Simulation summary

According to r2SCAN+rVV10, Ir (001) deposited on matlockite-type LaOBr (001) (remark: this method failed a lab check: a work of adhesion's change between two substrates) has a work of separation of 0.72 J/m², a work of adhesion (at most twice the metal's surface energy) of 0.72 J/m² and a contact angle of 143 degrees.

At the r2SCAN+rVV10 level, the ScAgP2Se6 bilayer (remark: this method failed a lab check: work of separation) shows a work of separation of 0.256 J/m².

At the r2SCAN+rVV10 with HSE06 band edges level, Ag2O (100) covered by BaNiF6 (11-20) shows a valence offset (film less substrate) of -3.09 eV and a conduction offset (film less substrate) of -0.14 eV.

According to r2SCAN+rVV10, Al6Ge5 (11-20) on a Si (111) substrate has a shortest distance across of 2.37 Å.

According to HSE06 with spin–orbit coupling, the Cd0.875Mg0.125S0.875Te0.125–In0.1875Al0.8125P0.5Sb0.5 heterointerface on a (110) InP substrate has a hole barrier from the first layer into the second of -1.022 eV, a computed first layer's gap of 1.824 eV and a computed second layer's gap of 1.513 eV.

At the r2SCAN level, the interface between crystalline Ti3HfN4 and a-HfO2, with 4.5 O/nm² at the interface (remark: a learned potential made the glass; this method failed its lab check) shows an effective work function of 4.792 eV.

At the r2SCAN+rVV10 with HSE06 band edges level, MgO (100) covered by TlInSe2 (211) shows a valence offset (film less substrate) of 2.25 eV.

At the a dielectric-dependent hybrid with spin–orbit coupling level, the PbHfO3–Pb0.5Sr0.5HfO3 heterointerface on a (001) SrZrO3 substrate shows a hole barrier from the first layer into the second of 0.050 eV, a computed first layer's gap of 3.497 eV and a computed second layer's gap of 4.297 eV.

At the r2SCAN+rVV10 with HSE06 band edges level, SnS on MoSe2 shows an electron barrier from the lower sheet into the upper of 0.775 eV.

At the r2SCAN+rVV10 level, NdS (100) on a ScPtSb (100) substrate (remark: this method failed a lab check: work of separation) shows a work of separation of 1.11 J/m².

At the r2SCAN level, the AuGa/InGaAs2 (001) contact shows an interface energy of 0.59 J/m².

At the r2SCAN+rVV10 level, P21/c SrNb2O6(101) on R-3m NaLuS2(0001) shows a work of separation of 0.48 J/m², a shortest distance across of 2.26 Å and an interface dipole of 1.88 eV.

At the r2SCAN+rVV10 level, monolayer HfS2 supported on ZrSiS shows a unrelaxed work of separation of 0.260 J/m², a spacing of 3.29 Å, a work function of the contact of 4.823 eV and a change of vacuum level on adding the sheet of 0.336 eV.

According to r2SCAN, a-LuTaO4 deposited on GaN (remark: a learned potential made the glass) has an insulator density of 8.455 g/cm³ and an insulator's optical permittivity of 3.914.

According to r2SCAN+rVV10, NiAl (110) deposited on Ti-terminated orthorhombic perovskite-type CaTiO3 (010) has a spacing of 2.14 Å.

At the r2SCAN with HSE06 band edges level, the Re/InGaAs2 (110) contact (remark: this method failed a lab check: a barrier's change between two contacts on one III–V crystal; this method failed a lab check: a barrier's change between two nitrides or other such compounds on Si or Ge) shows an electron barrier of -0.30 eV and a hole barrier of 0.82 eV.